Formula  Symmetry  System  Theory  Remark  Result
diamond cubic Si  -  arsenic–vacancy complex (As_Si–V_Si), most stable configuration of each charge state  HSEsol  the spin is unsure  trace of the relaxation volume tensor for q = -1, E_F at the VBM -23.7 Å^3; relaxation volume in charge state -1 with the Fermi level at the conduction band minimum -21.0 Å^3; lowest (most negative or least positive) strain derivative of the formation energy among defect orientations, (001) biaxial tension, charge state -1, Fermi level at the valence band maximum 94 meV/%; largest (most positive) strain derivative of the formation energy among defect orientations, (001) biaxial tension, charge state -1, Fermi level at the valence band maximum 229 meV/%; dE_f/dε for uniaxial stress ∥ [110] (ε > 0 in tension, q = -1, E_F = E_VBM, min. over orientations) 14 meV/%; upper limit over orientations of the formation energy vs. tensile strain slope, uniaxial stress along [110], charge -1, Fermi energy at the valence band edge 199 meV/%
4H-SiC  -  substitutional molybdenum on the silicon site, most stable configuration of each charge state  HSE06  not checked against measurements  trace of the relaxation volume tensor for q = +1, E_F at the VBM 5.8 Å^3; relaxation volume in charge state +1 with the Fermi level at the conduction band minimum 6.1 Å^3; strain derivative of the defect formation energy, dE_f/dε, for biaxial tension in the (001) plane, q = +1, E_F at the VBM -223 meV/%; dE_f/dε for uniaxial stress ∥ [100] (ε > 0 in tension, q = +1, E_F = E_VBM, min. over orientations) -95 meV/%; upper limit over orientations of the formation energy vs. tensile strain slope, uniaxial stress along [100], charge +1, Fermi energy at the valence band edge -74 meV/%
monoclinic HfO2  P2_1/c  copper interstitial, at the global minimum of its migration energy profile  r2SCAN  a rival form or path lies close; not checked against measurements  trace of the relaxation volume tensor for q = +2, E_F at the VBM 6.7 Å^3; relaxation volume in charge state +2 with the Fermi level at the conduction band minimum 8.5 Å^3